DFT results

LAK on r2SCAN geometries run on InGaZnO4 quenched into the amorphous state at 270 K ps⁻¹, In atom (bonded to 5 O at 2.07 to 2.26 Å), quenched sample no. 2, free of defects (remark: such values missed their lab check, which had only other elements; a learned potential made the glass) finished: ¹¹⁵In NQCC (C_Q) = 128 MHz